Computed values

We ran CCSD(T)//ωB97X-D3(BJ) on the gas-phase dissociative ionization e⁻ + GeH2(iBu) → GeH(iBu) + H⁺ + 2 e⁻ (remark: not checked against measurements) and found that its thermochemical threshold at 0 K is 15.99 eV.
We ran PBE0-D3(BJ)//ωB97X-D3(BJ) on gaseous TaCl2Br (name: bromodichlorotantalum) (remark: the singlet is spin-contaminated, so the true gap may differ much; a ground state's spin is unsure) and found that its S–T gap E_singlet − E_triplet (without ZPVE) is 0.08 eV.
We ran harmonic transition-state theory on optB88-vdW//rev-vdW-DF2 on the reaction BCl2* → BCl* + Cl* on Mo(110) precovered with 23.2 B per nm² (1.12 nm² cell) (remark: the same calculation in rev-vdW-DF2 missed its lab check on clean surfaces' barriers) and found that its log10 of the forward rate coefficient in s⁻¹ at 200 °C is 9.3, its log10 of the forward rate coefficient in s⁻¹ at 300 °C is 9.8, its log10 of the forward rate coefficient in s⁻¹ at 400 °C is 10.2 and its lg(k_rev/s⁻¹) at 300 °C, site-normalised, unit coverages is 4.7.
We ran PBE0-D3(BJ)/SMD//B3LYP-D4 on the H₃PO₄-assisted hydrolysis of the Si–Si bond in the silicon cluster model SiH(SiH₃)(OH)-SiH₃ in aqueous solution (microsolvated by 3 extra waters, 1 mol/L etchant, associative route) (remark: this method missed its lab check) and found that its complexation free energy at 25 °C (reactant complex minus separated reactants) is 7.5 kJ/mol, its Gibbs energy of activation for TS1 measured from the separated reactants (Si-O formation and H transfer, 25 °C) is 84.4 kJ/mol, its Gibbs free energy of the intermediate (adduct) relative to the separated reactants at 25 °C is 84.2 kJ/mol, its free energy of the second transition state (Si–Si bond breaking, 2 hydrogen transfers) with respect to the isolated reactants at 25 °C is 102.7 kJ/mol and its Gibbs energy ΔG of the post-reactive complex relative to the reactants at infinite separation (25 °C) is -52.5 kJ/mol.
We ran HSE06 on r2SCAN geometries on an O atom (neighbours Ga at 1.88 Å (which has 4 O), Ga at 1.96 Å (4 O), In at 2.16 Å (6 O), In at 2.44 Å (4 O); 4.36 Å from the defect) at an O vacancy holding one H (charge 0; as H on metal; the missing O was bonded to 1 Ga and 2 Zn; nearest metals Ga at 1.7 Å, Zn at 2.1 Å, In at 2.6 Å, Zn at 3.0 Å and Zn at 3.4 Å) in amorphous InGaZnO4 (remark: a learned potential made the glass; this form is never the stable one in HSE06) and found that its s-orbital spin population in the atom's PAW sphere is 0.010 electrons and its p-projected spin density integrated over the atomic PAW sphere is 0.051 electrons.
We ran r2SCAN+rVV10 on wurtzite GaN with Zn on 16.7% of the cation sites and Ti on 16.7% of the cation sites ((0001) film at -2% biaxial strain, one quasi-random Ga32Zn8Ti8N48 cell) and found that its volume per cation is 22.51 Å^3, its c/a axial ratio is 1.671, its mean u parameter is 0.3721 and its σ∥ (mean in-plane stress, tensile positive) is -7.9 GPa.
When SiI2N(C(CH3)(NCH3))(CH3) adsorbed on Ru/Si-terminated CsCl-type RuSi(110) is calculated with optB88-vdW//rev-vdW-DF2 (remark: the same calculation in rev-vdW-DF2 missed its lab check), the E_f vs. CH₄(g), NH₃(g), SiH₄(g), HI(g) and H₂(g) is -0.22 eV.
We ran ωB97M-V//PBE0-D3(BJ) in PySCF on the gas-phase reaction CoCp(CO)2 → CoCp(CO) + CO (remark: this method missed its lab check; unsure, as CCSD(T) disagrees) and found that its molar reaction enthalpy at 298 K is 99.0 kJ/mol.
When a free-standing (011) slab of polar orthorhombic (Pca21) HfO₂ with 4 cation layers (polar axis [001], coverage of 3 H₂O per 37 Å² on each face, with 1 H⁺ per 37 Å² shifted from the positive face to the negative face) is calculated with r2SCAN+rVV10 (remark: not checked against measurements; some molecules are loosely bound and turn easily; sensitive to the arrangement of H), the vacuum-level shift on going from the negatively to the positively polarised face is -0.14 eV and the ΔIP vs. bare film (bulk VBM reference, mean of both surfaces) is 0.05 eV.
We ran PBE0-D3(BJ)//ωB97X-D3(BJ) on the IrBr(CO)₂⁻ + CO⁺ ion-pair channel of gas-phase IrBr(CO)₃ under electron impact (remark: not checked against measurements) and found that its thermochemical threshold at 0 K is 13.45 eV.
When the BH₃ + H₂O dissociation channel of the isolated BH₃(OH₂) molecule is calculated with CCSD(T)//ωB97X-D3(BJ) (remark: not checked against measurements), the bond dissociation energy at 0 K is 0.44 eV.
When the etch step *AlCl + *O + HF(g) + HF(g) → *AlCl-F + *O-H + HF(g) (HF splitting its H-F bond over AlCl and O, with a second HF as the proton's relay) on surface-chlorinated α-Al₂O₃(0001) with terminal Cl and bridging OH coverages of 5.1 and 5.1 nm⁻², respectively (periodic slab with a lateral area of 1.37 nm²) is calculated with r2SCAN+rVV10, the calculated initial thin-slab band gap including surface states is 5.96 eV and the calculated Eg (thin slab with surface states, after the step, any gaseous product desorbed) is 5.83 eV.
We ran RPBE on a vacant oxygen site near the boundary between amorphous Al₂O₃ and the (2̄01) face of β-phase Ga₂O₃ (1.1 Å into the β-Ga2O3 from interface 1, total charge 0, reaction: the O vacancy + H2 → 2 H on its cations) (remark: one path at one site in one model; not checked against measurements) and found that its formation energy of the initial state from the neutral site and gas-phase H₂ is 2.90 eV, its apparent reaction barrier measured from the isolated neutral site and gaseous H₂ is 3.17 eV and its EFS relative to neutral site + H₂(g) is 2.18 eV.
We ran r2SCAN+rVV10//rev-vdW-DF2 on the reaction Rh(acac)3* + H* → Rh(acac)2* + Hacac* on Si-terminated MnP-type RhSi(011) (axes b < a < c) (Hacac: acetylacetone (enol), acac: acetylacetonate) (remark: this method puts whole depositions too far uphill) and found that its reaction energy at infinite separation of the adsorbed species is -2.78 eV.
When the surface reaction NiCl₂* + H* ⟶ NiCl* + HCl* on the Ni/Si-terminated NiSi(111) slab is calculated with RPBE//rev-vdW-DF2 (remark: the saddle is only one stage's, and another may be higher; a lower minimum lies just before the saddle; DFT didn't follow the whole path), the activation barrier with respect to the separately adsorbed reactants is 1.08 eV.
We ran PBEsol on rescaled r2SCAN geometries on O trapped at a vacancy of Pt in PtAl2 [Fm-3m] (O next to 3 Al, including the vacancy's formation, O taken from O2 gas, removed Pt referred to the pure element) (remark: not checked against measurements) and found that its heat of solution without zero-point correction is -0.29 eV and its ZPE-corrected solution energy (ZPE from r2SCAN) is -0.27 eV.
When the aqueous conversion of [ScCl2(H2O)5]⁺ (pentagonal bipyramidal, singlet) to [ScCl2(H2O)4]⁺ (octahedral, singlet) (liquid water as the balancing species) is calculated with ωB97M-V/SMD//B3LYP-D4 with no outer waters (remark: not checked against measurements), the standard free energy change ΔG° at 25 °C is -16.0 kJ/mol.
We ran r2SCAN on interstitial H near the Si(001)/HfO₂ interface (7.9 Å into the Si from interface 2, the lower (001) face of Si against HfO2, bonded to 2 Si at charge +1, bonded to 1 Si at charge -1) (remark: one site in one model; its depth differs with its charge; the same calculation in HSE06 missed its lab check) and found that its effective Hubbard correlation energy U of the defect at charge 0 is 0.00 eV.
When BaMg2Sn2 [P4/nmm] (r2SCAN structure) is calculated with PBEsol, the ρ₀λ product along a (constant mean free path approximation) is 29.6 ×10⁻¹⁶ Ω m², the product of bulk resistivity and electron mean free path for current along c, with constant mean free path is 250 ×10⁻¹⁶ Ω m² and the ρ×λ figure of merit (constant mean free path, from the isotropic average of the conductivity tensor) is 41.9 ×10⁻¹⁶ Ω m².
When an adatom of titanium on the D022-ordered Al₃Ti(101) surface terminated by aluminum (bulk-terminated, minimum-surface-energy termination) is calculated with PBEsol (remark: the same calculation in r2SCAN missed its lab check on pure metals' adatoms; its lowest form is Ti on Al's site plus Al adatom; a lower path may exist; may include the magnetism of the slab's underside; uses lower magnetic states in which it wasn't relaxed), the migration energy Em for motion across [010] is 1.63 eV, the Arrhenius activation energy for diffusion (formation + migration) at right angles to [010], stoichiometric material at 300 °C is 3.13 eV and the height of the saddle point above the unreconstructed defect for motion across [010] is 1.13 eV.
We ran PBE0-D3(BJ)//ωB97X-D3(BJ) on the gas-phase dissociation BeS → Be + S (remark: not checked against measurements) and found that its bond dissociation energy at 0 K is 3.39 eV.
When acac ligand detachment from Rh(acac)3* to give Rh(acac)2* + acac* on Rh(111) with H preadsorbed at 5.1 × 10¹⁴ atoms/cm² (1.57 nm² cell, acac: acetylacetonate) is calculated with RPBE//rev-vdW-DF2 (remark: any barrier to entering the layer is left out; DFT didn't follow the whole path), the ETS − E(gas-phase reactant) is 2.71 eV.
We ran RPBE on GaAs [F-43m] (in biaxial tension in (100), equal strains in the plane, free along its normal) (remark: not checked against measurements) and found that its ideal biaxial strength (first maximum of the true stress) is 9.40 GPa and its biaxial engineering strain at peak stress is 20 %.
When antiparallel 2L ZrSe₂ at the AbC AcB → AbC BaC sliding midpoint (strain: -2% biaxial, stacking order: bottom → top, anions: uppercase) is calculated with HSE06-D3(BJ) on r2SCAN+rVV10 geometries (remark: not checked against measurements; sensitive to the layer spacing, which this method didn't relax), the relative energy ΔE (reference: AbC AcB stacking) is 20.32 meV per unit cell.
When the aqueous half-reaction [MoO2Cl2(H2O)2] + e⁻ ⇌ [MoOCl2(OH)2(H2O)]⁻ is calculated with ωB97M-V/SMD//B3LYP-D4 with 12 explicit outer waters (remark: the method's mean absolute error on like measurements is 0.19 V), the E° vs SHE is 0.44 V.
When a 5-layer stack of BN in Ab Ca Bc Ab Ba stacking (stacking listed bottom to top, anions in uppercase) is calculated with r2SCAN+rVV10 (remark: not checked against measurements), the atom-averaged electrostatic potential of layer 2 minus that of layer 1 (counting from the bottom) is -93.9 mV, the net electron transfer from layer 1 to the overlying layer 2 is 2.94 ×10¹² cm⁻², the atom-averaged electrostatic potential of layer 3 minus that of layer 2 (counting from the bottom) is -122.4 mV, the net electron transfer from layer 2 to the overlying layer 3 is 3.20 ×10¹² cm⁻², the atom-averaged electrostatic potential of layer 4 minus that of layer 3 (counting from the bottom) is -123.2 mV and the net electron transfer from layer 3 to the overlying layer 4 is 3.23 ×10¹² cm⁻².
When a complex of boron on the silicon site and sulfur on the oxygen site in α-quartz silica [P3₂21, no. 154] (charge 0, C1 symmetry, local vibrational mode: the 4th highest of 4, in a phonon gap) is calculated with r2SCAN (remark: may lie within the host's longitudinal optical band), the fraction of the mode's kinetic energy on a nearby Si atom (3rd largest contribution among 3 such atoms) is 0.04 and the tilt of the defect B atom's oscillation direction away from the c-axis is 48 deg.
We ran HSE06 on N on O's site in free-standing monolayer BiOCl (remark: such values missed their lab check) and found that its E(2+/1-) - E_VBM is 1.09 eV, its E_CBM - E(2+/1-) is 2.68 eV and its ε(+2/-1) vs. vacuum is -7.09 eV.
When La substituting for Zr in a stack of orthorhombic Hf₀.₅Zr₀.₅O₂ sandwiched between TiN(111) electrodes (2.5 Å from the electrode's outer plane at interface 1, at a site bonded to 6 O, 6.3×10¹³ per cm²) is calculated with PBEsol (remark: one site in one model; not checked against measurements), the formation energy E_form at the metal electrode's Fermi level (chemical potentials from dhcp La and hcp Zr) is -0.99 eV.
When gaseous Hacnac (name: 4-methylamino-3-penten-2-one) is calculated with ωB97X-D3(BJ), the length of the shortest C-H bond is 1.090 Å, the maximum bond length d_max(C–H) is 1.103 Å, the shortest C–C bond length is 1.384 Å, the max. bond length d(C-C) is 1.518 Å, the length of the shortest C-N bond is 1.343 Å and the maximum bond length d_max(C–N) is 1.446 Å.
We ran r2SCAN+rVV10 on sphalerite-type GaN with Mg and Zr occupying 8.33% and 8.33% of the cation sublattice, respectively (zero pressure, one Ga₄₀Mg₄Zr₄N₄₈ SQS) (remark: not checked against measurements) and found that its a is 4.547 Å.
When vacant O site near the boundary between non-crystalline Al₂O₃ and non-crystalline In₃GaZn₂O₈ (2.1 Å into the amorphous Al2O3 from interface 2, total charge +1, reaction: H in the O vacancy → the vacancy + H on a nearby anion) is calculated with HSE06 (remark: one path at one site in one model; not checked against measurements), the forward reaction barrier is 2.89 eV.